Relaxed structures from a DFT study of S on Te's site in free-standing monolayer 2H-WTe2

They can include metastable forms and reference structures, such as a clean host or a free molecule. Learned potentials proposed many of the starting structures, and made any amorphous part.

A slab (STe71W36, charge +2), relaxed in r2SCAN+rVV10:
108
Lattice="21.2283 0 0 -10.6142 18.3843 0 0 0 20" pbc="T T F"
Te -0.003 2.044 8.089
Te 7.077 2.043 8.296
Te 10.611 2.046 8.307
Te 14.153 2.049 8.294
Te 17.693 2.046 8.26
Te 3.535 2.051 8.261
Te -1.773 5.109 8.261
Te 1.772 5.102 8.261
Te 5.306 5.11 8.286
Te 8.846 5.113 8.305
Te 12.384 5.107 8.305
Te 15.913 5.11 8.284
Te -3.537 8.171 8.293
Te -0.004 8.18 8.275
Te 3.538 8.175 8.294
Te 7.079 8.17 8.306
Te 10.61 8.172 8.312
Te 14.152 8.176 8.305
Te -5.313 11.235 8.305
Te -1.769 11.241 8.299
Te 1.772 11.235 8.299
Te 5.306 11.235 8.307
Te 8.846 11.239 8.305
Te 12.384 11.234 8.306
Te -7.076 14.304 8.293
Te -3.537 14.298 8.301
Te -0.003 14.3 8.303
Te 3.539 14.303 8.3
Te 7.079 14.299 8.293
Te 10.61 14.296 8.284
Te -8.848 17.361 8.263
Te -5.304 17.36 8.272
Te -1.767 17.369 8.299
Te 1.77 17.364 8.299
Te 5.298 17.361 8.278
Te 8.849 17.367 8.26
W 0.003 0.108 10.014
W -1.679 3.018 10.013
W 1.669 3.007 10.016
W 3.533 0.011 10.058
W 10.62 0 10.104
W 14.159 0.008 10.094
W 17.694 0.003 10.059
W 5.294 3.068 10.084
W 8.835 3.073 10.105
W 12.386 3.062 10.105
W 15.942 3.069 10.082
W 0.006 6.122 10.058
W 3.53 6.12 10.083
W 7.064 6.121 10.104
W 10.619 6.125 10.111
W 14.156 6.133 10.103
W 17.688 6.113 10.082
W -5.298 9.187 10.104
W -1.765 9.192 10.093
W 1.757 9.181 10.093
W 5.309 9.184 10.105
W 8.839 9.202 10.111
W 12.382 9.191 10.111
W -7.081 12.271 10.104
W -3.543 12.252 10.104
W 0.006 12.253 10.102
W 3.534 12.265 10.104
W 7.076 12.261 10.105
W 10.619 12.265 10.103
W -5.308 15.333 10.093
W -1.773 15.331 10.102
W 1.767 15.32 10.102
W 5.318 15.329 10.094
W 8.853 15.34 10.083
W 12.368 15.326 10.083
W -3.555 18.378 10.094
S -0.008 2.043 11.449
Te 3.463 2.054 11.849
Te 17.764 2.051 11.848
Te -1.741 5.046 11.845
Te 1.739 5.039 11.848
Te -8.887 17.42 11.845
Te 8.888 17.428 11.848
Te 7.053 2.042 11.894
Te 10.611 2.045 11.904
Te 14.178 2.048 11.895
Te 5.284 5.097 11.897
Te 8.838 5.109 11.911
Te 12.392 5.104 11.909
Te 15.935 5.098 11.896
Te -0.004 8.142 11.888
Te -3.525 8.151 11.895
Te 3.525 8.155 11.896
Te 7.072 8.166 11.91
Te 10.611 8.172 11.911
Te 14.159 8.171 11.909
Te -5.312 11.236 11.905
Te -1.768 11.23 11.902
Te 1.77 11.225 11.902
Te 5.304 11.235 11.904
Te 8.847 11.248 11.91
Te 12.384 11.243 11.908
Te -7.087 14.325 11.896
Te -3.545 14.304 11.899
Te -0.003 14.3 11.903
Te 3.547 14.31 11.902
Te 7.09 14.32 11.896
Te 10.61 14.321 11.897
Te -5.336 17.379 11.891
Te -1.777 17.372 11.902
Te 1.78 17.367 11.902
Te 5.33 17.38 11.888

A slab (STe71W36, charge +1, net moment 1 μB), relaxed in r2SCAN+rVV10:
108
Lattice="21.2283 0 0 -10.6142 18.3843 0 0 0 20" pbc="T T F"
Te 0 2.045 8.094
Te 3.537 2.047 8.262
Te 7.074 2.043 8.295
Te 10.614 2.047 8.301
Te 14.155 2.044 8.293
Te 17.691 2.047 8.263
Te -1.77 5.104 8.262
Te 1.769 5.103 8.262
Te 5.309 5.111 8.282
Te 8.847 5.108 8.303
Te 12.382 5.107 8.304
Te 15.918 5.111 8.283
Te -3.54 8.169 8.294
Te -0.001 8.179 8.275
Te 3.539 8.169 8.294
Te 7.075 8.171 8.304
Te 10.613 8.174 8.306
Te 14.153 8.172 8.303
Te -5.309 11.236 8.302
Te -1.769 11.235 8.298
Te 1.768 11.235 8.298
Te 5.308 11.236 8.302
Te 8.847 11.235 8.303
Te 12.381 11.235 8.304
Te -7.076 14.301 8.294
Te -3.539 14.298 8.299
Te 0 14.301 8.298
Te 3.54 14.298 8.298
Te 7.076 14.3 8.295
Te 10.614 14.299 8.283
Te -8.851 17.364 8.264
Te -5.301 17.362 8.272
Te -1.767 17.364 8.298
Te 1.767 17.364 8.299
Te 5.301 17.362 8.273
Te 8.851 17.364 8.262
W -0.001 0.11 10.017
W -1.681 3.012 10.015
W 1.68 3.01 10.015
W 3.533 0.003 10.057
W 10.614 0.006 10.099
W 14.162 -0.001 10.09
W 17.697 0 10.057
W 5.291 3.074 10.081
W 8.838 3.063 10.1
W 12.39 3.061 10.1
W 15.936 3.074 10.081
W 0 6.125 10.058
W 3.532 6.111 10.081
W 7.07 6.122 10.099
W 10.614 6.132 10.105
W 14.157 6.124 10.099
W 17.696 6.111 10.081
W -5.304 9.192 10.1
W -1.766 9.184 10.091
W 1.764 9.182 10.091
W 5.303 9.192 10.1
W 8.842 9.193 10.105
W 12.386 9.191 10.105
W -7.081 12.262 10.1
W -3.537 12.254 10.1
W 0 12.259 10.098
W 3.536 12.256 10.1
W 7.08 12.26 10.1
W 10.614 12.271 10.099
W -5.311 15.337 10.09
W -1.773 15.321 10.098
W 1.773 15.319 10.098
W 5.311 15.336 10.091
W 8.856 15.334 10.081
W 12.373 15.331 10.081
W -3.548 18.38 10.09
S -0.001 2.048 11.448
Te 3.469 2.051 11.845
Te 17.759 2.05 11.844
Te -1.739 5.043 11.846
Te 1.738 5.042 11.845
Te -8.887 17.422 11.844
Te 8.888 17.422 11.846
Te 7.052 2.043 11.888
Te 10.614 2.046 11.9
Te 14.176 2.044 11.889
Te 5.29 5.1 11.893
Te 8.84 5.105 11.902
Te 12.388 5.104 11.901
Te 15.937 5.1 11.893
Te -0.001 8.145 11.885
Te -3.528 8.15 11.889
Te 3.527 8.15 11.889
Te 7.069 8.166 11.901
Te 10.613 8.173 11.906
Te 14.159 8.167 11.902
Te -5.308 11.237 11.9
Te -1.767 11.226 11.896
Te 1.767 11.226 11.895
Te 5.307 11.237 11.9
Te 8.847 11.242 11.902
Te 12.381 11.242 11.901
Te -7.086 14.32 11.89
Te -3.547 14.304 11.894
Te 0 14.301 11.898
Te 3.547 14.304 11.895
Te 7.087 14.32 11.888
Te 10.614 14.322 11.894
Te -5.331 17.38 11.886
Te -1.775 17.368 11.895
Te 1.776 17.367 11.894
Te 5.331 17.38 11.886

A slab (STe71W36), relaxed in r2SCAN+rVV10:
108
Lattice="21.2283 0 0 -10.6142 18.3843 0 0 0 20" pbc="T T F"
Te 0 2.042 8.094
Te 3.536 2.046 8.263
Te 7.075 2.044 8.295
Te 10.614 2.045 8.295
Te 14.154 2.044 8.295
Te 17.692 2.046 8.263
Te -1.772 5.103 8.262
Te 1.77 5.102 8.262
Te 5.31 5.108 8.278
Te 8.845 5.108 8.303
Te 12.382 5.108 8.304
Te 15.918 5.108 8.278
Te -3.539 8.168 8.295
Te 0 8.176 8.268
Te 3.538 8.169 8.294
Te 7.077 8.172 8.304
Te 10.614 8.172 8.299
Te 14.151 8.172 8.304
Te -5.308 11.234 8.295
Te -1.77 11.234 8.298
Te 1.77 11.235 8.298
Te 5.309 11.234 8.294
Te 8.846 11.236 8.304
Te 12.383 11.236 8.305
Te -7.077 14.301 8.295
Te -3.538 14.298 8.299
Te 0.001 14.298 8.291
Te 3.539 14.298 8.298
Te 7.079 14.301 8.296
Te 10.615 14.297 8.279
Te -8.849 17.364 8.263
Te -5.301 17.36 8.269
Te -1.768 17.363 8.298
Te 1.769 17.364 8.298
Te 5.302 17.36 8.269
Te 8.849 17.364 8.263
W 0 0.105 10.015
W -1.678 3.011 10.014
W 1.678 3.011 10.014
W 3.538 0.001 10.055
W 10.614 0.007 10.095
W 17.692 0.001 10.055
W 5.29 3.074 10.078
W 8.845 3.061 10.096
W 12.383 3.06 10.097
W 15.938 3.074 10.078
W 0 6.125 10.054
W 3.537 6.108 10.078
W 7.064 6.122 10.095
W 10.613 6.134 10.102
W 14.164 6.122 10.096
W 17.69 6.108 10.078
W -5.304 9.195 10.097
W -1.758 9.18 10.087
W 1.758 9.18 10.086
W 5.303 9.195 10.096
W 8.85 9.191 10.102
W 12.379 9.19 10.102
W -7.072 12.259 10.097
W -3.543 12.252 10.096
W 0 12.26 10.094
W 3.544 12.253 10.095
W 7.073 12.259 10.097
W 10.614 12.271 10.096
W -5.31 15.336 10.087
W -1.764 15.318 10.094
W 1.766 15.317 10.094
W 5.311 15.336 10.087
W 8.863 15.332 10.079
W 12.367 15.331 10.079
W -3.552 18.38 10.087
W 3.554 18.381 10.087
S 0 2.043 11.445
Te 3.469 2.05 11.84
Te 17.759 2.049 11.84
Te -1.74 5.043 11.84
Te 1.74 5.043 11.84
Te -8.885 17.421 11.841
Te 8.886 17.421 11.841
Te 7.054 2.043 11.881
Te 10.614 2.043 11.899
Te 14.174 2.043 11.882
Te 5.291 5.098 11.891
Te 8.839 5.105 11.894
Te 12.388 5.105 11.893
Te 15.937 5.098 11.892
Te 0 8.142 11.884
Te -3.527 8.151 11.881
Te 3.527 8.151 11.881
Te 7.071 8.168 11.893
Te 10.614 8.172 11.906
Te 14.157 8.168 11.894
Te -5.307 11.235 11.9
Te -1.768 11.226 11.887
Te 1.768 11.226 11.886
Te 5.307 11.235 11.899
Te 8.846 11.242 11.894
Te 12.383 11.242 11.894
Te -7.087 14.319 11.882
Te -3.544 14.304 11.887
Te 0.001 14.298 11.897
Te 3.545 14.304 11.887
Te 7.088 14.319 11.881
Te 10.615 14.319 11.893
Te -5.33 17.377 11.884
Te -1.776 17.366 11.887
Te 1.777 17.366 11.887
Te 5.331 17.377 11.885

A slab (STe71W36), relaxed in HSE06:
108
Lattice="21.1208 0 0 -10.5604 18.2912 0 0 0 20" pbc="T T F"
Te 0 2.033 8.099
Te 3.518 2.035 8.262
Te 7.038 2.033 8.295
Te 10.56 2.034 8.295
Te 14.082 2.033 8.295
Te 17.602 2.035 8.262
Te -1.761 5.079 8.263
Te 1.761 5.078 8.263
Te 5.283 5.082 8.276
Te 8.801 5.081 8.304
Te 12.32 5.081 8.304
Te 15.838 5.082 8.277
Te -3.521 8.128 8.296
Te 0 8.138 8.269
Te 3.52 8.127 8.296
Te 7.041 8.129 8.304
Te 10.56 8.129 8.299
Te 14.08 8.129 8.304
Te -5.282 11.177 8.295
Te -1.761 11.179 8.3
Te 1.761 11.179 8.3
Te 5.281 11.177 8.295
Te 8.8 11.177 8.303
Te 12.32 11.177 8.304
Te -7.041 14.227 8.295
Te -3.52 14.225 8.3
Te 0 14.226 8.293
Te 3.519 14.225 8.298
Te 7.041 14.227 8.294
Te 10.561 14.222 8.275
Te -8.803 17.275 8.262
Te -5.273 17.271 8.268
Te -1.759 17.275 8.299
Te 1.758 17.275 8.299
Te 5.272 17.271 8.267
Te 8.803 17.276 8.261
W 0 0.103 10.011
W -1.671 2.997 10.012
W 1.671 2.997 10.013
W 3.521 -0.001 10.051
W 10.56 0.007 10.094
W 17.599 -0.001 10.05
W 8.801 3.044 10.094
W 12.32 3.044 10.094
W 5.262 3.06 10.075
W 15.858 3.059 10.075
W 0 6.098 10.053
W 3.521 6.076 10.075
W 7.028 6.09 10.093
W 10.56 6.102 10.1
W 14.092 6.09 10.093
W 17.6 6.076 10.075
W -5.278 9.148 10.095
W -1.749 9.135 10.086
W 1.748 9.134 10.085
W 5.277 9.148 10.094
W 8.805 9.143 10.099
W 12.316 9.142 10.1
W -7.037 12.196 10.095
W -3.527 12.19 10.095
W 0 12.198 10.094
W 3.526 12.191 10.094
W 7.037 12.195 10.094
W 10.56 12.208 10.092
W -1.756 15.24 10.093
W 1.756 15.24 10.093
W -5.284 15.258 10.085
W 5.283 15.258 10.084
W 8.819 15.253 10.073
W 12.302 15.252 10.074
W -3.536 18.287 10.085
W 3.535 18.287 10.084
S -0.001 2.032 11.443
Te 3.452 2.037 11.834
Te 17.668 2.037 11.833
Te -1.732 5.019 11.835
Te 1.731 5.019 11.835
Te -8.84 17.331 11.833
Te 8.839 17.33 11.832
Te 7.017 2.033 11.876
Te 10.56 2.033 11.895
Te 14.103 2.032 11.876
Te 5.264 5.071 11.888
Te 8.794 5.078 11.889
Te 12.326 5.078 11.889
Te 15.856 5.071 11.887
Te -3.51 8.109 11.876
Te 0 8.103 11.881
Te 3.509 8.109 11.876
Te 7.035 8.125 11.889
Te 10.56 8.129 11.901
Te 14.085 8.125 11.89
Te -5.281 11.178 11.896
Te -1.76 11.169 11.884
Te 1.76 11.17 11.883
Te 5.281 11.178 11.895
Te 8.801 11.185 11.889
Te 12.319 11.184 11.888
Te -7.053 14.246 11.876
Te -3.528 14.231 11.883
Te 0 14.226 11.894
Te 3.527 14.231 11.883
Te 7.053 14.247 11.874
Te 10.56 14.245 11.886
Te -5.304 17.288 11.88
Te -1.768 17.279 11.883
Te 1.768 17.279 11.883
Te 5.303 17.288 11.879

A slab (STe71W36, charge -1, net moment 1 μB), relaxed in r2SCAN+rVV10:
108
Lattice="21.2283 0 0 -10.6142 18.3843 0 0 0 20" pbc="T T F"
Te -0.001 2.043 8.093
Te 3.534 2.046 8.265
Te 7.074 2.043 8.299
Te 10.613 2.044 8.305
Te 14.151 2.043 8.298
Te 17.69 2.047 8.268
Te -1.774 5.104 8.267
Te 1.768 5.103 8.267
Te 5.306 5.107 8.29
Te 8.844 5.106 8.31
Te 12.38 5.107 8.312
Te 15.916 5.109 8.287
Te -3.54 8.17 8.299
Te -0.002 8.179 8.278
Te 3.536 8.17 8.298
Te 7.074 8.171 8.313
Te 10.612 8.17 8.308
Te 14.149 8.171 8.311
Te -5.311 11.234 8.307
Te -1.771 11.236 8.305
Te 1.768 11.236 8.307
Te 5.307 11.234 8.305
Te 8.843 11.234 8.31
Te 12.381 11.234 8.312
Te -7.079 14.299 8.297
Te -3.539 14.298 8.306
Te -0.001 14.299 8.3
Te 3.536 14.298 8.305
Te 7.075 14.299 8.299
Te 10.612 14.295 8.287
Te -8.851 17.361 8.269
Te -5.303 17.358 8.278
Te -1.77 17.363 8.305
Te 1.767 17.363 8.306
Te 5.299 17.36 8.278
Te 8.848 17.362 8.267
W -0.002 0.109 10.014
W -1.676 3.011 10.014
W 1.675 3.009 10.014
W 3.534 0.003 10.056
W 7.061 -0.001 10.091
W 10.612 0.005 10.101
W 14.164 0.001 10.091
W 17.694 0.002 10.056
W 5.288 3.065 10.081
W 8.84 3.06 10.101
W 12.385 3.058 10.101
W 15.932 3.07 10.081
W -0.003 6.125 10.056
W 3.53 6.114 10.081
W 7.066 6.12 10.1
W 10.61 6.132 10.106
W 14.161 6.123 10.1
W 17.69 6.113 10.081
W -5.304 9.189 10.102
W -1.764 9.183 10.091
W 1.761 9.18 10.091
W 5.298 9.192 10.101
W 8.848 9.191 10.107
W 12.377 9.188 10.107
W -7.078 12.264 10.101
W -3.542 12.255 10.101
W -0.003 12.261 10.099
W 3.542 12.256 10.101
W 7.073 12.26 10.101
W 10.611 12.267 10.1
W -5.316 15.33 10.091
W -1.767 15.319 10.099
W 1.765 15.318 10.099
W 5.311 15.332 10.091
W 8.856 15.33 10.081
W 12.37 15.326 10.081
S -0.001 2.043 11.444
Te 3.464 2.049 11.84
Te 17.759 2.051 11.837
Te -1.742 5.043 11.838
Te 1.737 5.041 11.838
Te -8.888 17.419 11.836
Te 8.886 17.42 11.838
Te 7.051 2.042 11.884
Te 10.612 2.043 11.899
Te 14.173 2.043 11.886
Te 5.286 5.095 11.886
Te 8.837 5.102 11.897
Te 12.387 5.103 11.894
Te 15.937 5.097 11.89
Te -0.002 8.143 11.881
Te -3.528 8.151 11.885
Te 3.524 8.151 11.886
Te 7.068 8.166 11.894
Te 10.612 8.17 11.907
Te 14.155 8.166 11.897
Te -5.31 11.234 11.897
Te -1.77 11.226 11.89
Te 1.766 11.226 11.888
Te 5.306 11.235 11.899
Te 8.843 11.241 11.896
Te 12.38 11.241 11.895
Te -7.089 14.319 11.887
Te -3.547 14.305 11.889
Te -0.001 14.299 11.899
Te 3.544 14.305 11.89
Te 7.086 14.319 11.884
Te 10.613 14.318 11.89
Te -5.334 17.377 11.881
Te -1.779 17.367 11.889
Te 1.776 17.367 11.889
Te 5.331 17.378 11.881

A slab (STe71W36, charge -2), relaxed in r2SCAN+rVV10:
108
Lattice="21.2283 0 0 -10.6142 18.3843 0 0 0 20" pbc="T T F"
Te 0 2.042 8.086
Te 3.537 2.046 8.272
Te 7.077 2.041 8.291
Te 10.614 2.044 8.315
Te 14.151 2.041 8.291
Te 17.69 2.047 8.271
Te -1.773 5.103 8.272
Te 1.774 5.103 8.27
Te 5.308 5.106 8.297
Te 8.847 5.105 8.318
Te 12.381 5.105 8.318
Te 15.92 5.106 8.297
Te -3.538 8.171 8.291
Te 0 8.179 8.285
Te 3.538 8.171 8.291
Te 7.077 8.171 8.319
Te 10.614 8.169 8.306
Te 14.152 8.171 8.32
Te -5.309 11.232 8.314
Te -1.769 11.234 8.312
Te 1.769 11.234 8.311
Te 5.309 11.232 8.314
Te 8.844 11.232 8.319
Te 12.385 11.232 8.318
Te -7.076 14.297 8.292
Te -3.538 14.298 8.312
Te 0 14.298 8.296
Te 3.538 14.298 8.312
Te 7.076 14.296 8.291
Te 10.614 14.295 8.298
Te -8.85 17.359 8.273
Te -5.299 17.357 8.285
Te -1.769 17.361 8.311
Te 1.769 17.361 8.31
Te 5.3 17.357 8.285
Te 8.85 17.358 8.272
W -0.001 0.117 10.012
W -1.667 3.004 10.012
W 1.666 3.006 10.012
W 3.533 0.001 10.056
W 7.065 0.01 10.091
W 10.615 0 10.101
W 14.163 0.01 10.091
W 17.696 0.002 10.055
W 5.305 3.058 10.081
W 8.829 3.053 10.102
W 12.399 3.054 10.102
W 15.924 3.058 10.081
W -3.533 6.128 10.081
W 0.001 6.12 10.055
W 3.532 6.127 10.081
W 7.068 6.122 10.101
W 10.615 6.14 10.108
W 14.16 6.121 10.101
W -5.29 9.183 10.103
W -1.774 9.176 10.091
W 1.774 9.176 10.091
W 5.291 9.183 10.102
W 8.858 9.184 10.109
W 12.37 9.185 10.109
W -7.075 12.273 10.103
W -3.54 12.254 10.102
W 0 12.268 10.1
W 3.54 12.253 10.102
W 7.075 12.273 10.103
W 10.615 12.263 10.102
W -8.842 15.323 10.082
W -5.324 15.324 10.092
W -1.757 15.313 10.1
W 1.757 15.313 10.1
W 5.324 15.323 10.091
W 8.841 15.322 10.082
S 0 2.041 11.447
Te 3.467 2.051 11.831
Te 17.761 2.05 11.832
Te -1.741 5.04 11.831
Te 1.741 5.04 11.832
Te -8.889 17.419 11.832
Te 8.888 17.418 11.832
Te 7.053 2.04 11.894
Te 10.614 2.043 11.891
Te 14.175 2.04 11.893
Te 5.287 5.094 11.88
Te 8.84 5.101 11.892
Te 12.389 5.101 11.892
Te 15.941 5.094 11.88
Te 0 8.141 11.873
Te -3.525 8.15 11.894
Te 3.525 8.15 11.893
Te 7.07 8.167 11.892
Te 10.614 8.169 11.914
Te 14.158 8.167 11.891
Te -5.308 11.233 11.892
Te -1.766 11.224 11.885
Te 1.767 11.224 11.885
Te 5.308 11.233 11.892
Te 8.844 11.24 11.892
Te 12.384 11.24 11.893
Te -7.087 14.318 11.894
Te -3.545 14.305 11.885
Te 0 14.298 11.904
Te 3.546 14.305 11.884
Te 7.086 14.318 11.895
Te 10.614 14.32 11.881
Te -5.331 17.376 11.875
Te -1.779 17.365 11.885
Te 1.779 17.365 11.885
Te 5.332 17.376 11.873

A slab (STe71W36), relaxed in rev-vdW-DF2:
108
Lattice="21.2486 0 0 -10.6243 18.4018 0 0 0 20" pbc="T T F"
Te -0.001 2.044 8.077
Te 3.54 2.047 8.243
Te 17.707 2.047 8.244
Te -1.774 5.108 8.243
Te 1.772 5.108 8.243
Te -8.857 17.379 8.244
Te 8.857 17.379 8.244
Te 7.082 2.045 8.277
Te 10.624 2.046 8.28
Te 14.166 2.045 8.277
Te 5.315 5.113 8.262
Te 8.854 5.112 8.287
Te 12.394 5.113 8.288
Te 15.933 5.113 8.262
Te -3.543 8.176 8.278
Te -0.001 8.185 8.252
Te 3.541 8.176 8.277
Te 7.083 8.179 8.288
Te 10.624 8.179 8.285
Te 14.164 8.179 8.288
Te -5.314 11.245 8.28
Te -1.772 11.245 8.281
Te 1.772 11.245 8.281
Te 5.314 11.245 8.28
Te 8.854 11.246 8.288
Te 12.395 11.245 8.288
Te -7.084 14.313 8.278
Te -3.541 14.31 8.282
Te 0 14.311 8.277
Te 3.541 14.311 8.281
Te 7.084 14.313 8.278
Te 10.625 14.31 8.263
Te -5.305 17.375 8.253
Te -1.769 17.379 8.281
Te 1.77 17.379 8.282
Te 5.305 17.375 8.252
W 0 0.102 10.013
W -1.682 3.015 10.012
W 1.681 3.015 10.012
W 3.54 0.001 10.053
W 10.624 0.005 10.096
W 17.709 0.001 10.053
W 5.295 3.074 10.077
W 8.852 3.064 10.097
W 12.396 3.063 10.097
W 15.953 3.074 10.078
W -0.001 6.13 10.052
W 3.538 6.114 10.077
W 7.072 6.128 10.096
W 10.623 6.138 10.103
W 14.176 6.128 10.096
W 17.709 6.114 10.078
W -5.309 9.201 10.098
W -1.761 9.19 10.087
W 1.76 9.19 10.086
W 5.308 9.201 10.097
W 8.857 9.2 10.103
W 12.391 9.199 10.103
W -7.08 12.271 10.098
W -3.546 12.264 10.097
W 0 12.27 10.095
W 3.546 12.265 10.096
W 7.08 12.27 10.098
W 10.624 12.281 10.097
W -5.316 15.348 10.087
W -1.767 15.333 10.095
W 1.768 15.332 10.095
W 5.316 15.349 10.087
W 8.869 15.347 10.078
W 12.38 15.347 10.078
W -3.555 18.398 10.087
W 3.555 18.398 10.087
S 0 2.044 11.454
Te 7.059 2.044 11.898
Te 10.624 2.045 11.915
Te 14.188 2.044 11.899
Te 3.471 2.051 11.855
Te 17.776 2.051 11.855
Te -1.742 5.047 11.855
Te 1.74 5.047 11.855
Te 5.295 5.102 11.906
Te 8.847 5.109 11.912
Te 12.4 5.109 11.911
Te 15.952 5.102 11.907
Te -0.001 8.148 11.898
Te -3.53 8.158 11.898
Te 3.529 8.157 11.898
Te 7.077 8.175 11.911
Te 10.624 8.179 11.923
Te 14.17 8.175 11.912
Te -5.312 11.245 11.916
Te -1.77 11.235 11.905
Te 1.77 11.236 11.904
Te 5.312 11.245 11.915
Te 8.854 11.253 11.912
Te 12.394 11.253 11.912
Te -7.094 14.333 11.899
Te -3.548 14.317 11.905
Te 0 14.311 11.914
Te 3.549 14.317 11.905
Te 7.095 14.333 11.898
Te 10.624 14.333 11.908
Te -8.894 17.438 11.856
Te -5.336 17.394 11.899
Te -1.778 17.383 11.905
Te 1.779 17.383 11.904
Te 5.336 17.394 11.899
Te 8.894 17.438 11.856
